First-principles data

The reaction Sn(tfac)3* + Htfac(g) → Sn(tfac)4* + H* (on O) (tfac = trifluoroacetylacetonate) at a top Sn atom (originally bonded to 5 O) on adsorbate-free rutile-type SnO2(110) (A = 1.29 nm² per surface cell) was studied in r2SCAN+rVV10 (remark: not checked against measurements; a state may be metastable; crowded by its periodic images; sensitive to the slab's thickness), where its ligand uptake energy (negative = exothermic) equals -1.02 eV.

Within r2SCAN+rVV10, the reaction ScI* + F* + SiI4(g) → ScI2* + SiFI3(g) at a top Sc atom (originally bonded to 5 F) on ScF3(100) at its fivefold site (1.62 nm² cell) (remark: not checked against measurements; a state may be metastable; includes a rearrangement of the surface) is found to have a ligand uptake energy (negative = exothermic) of -0.45 eV.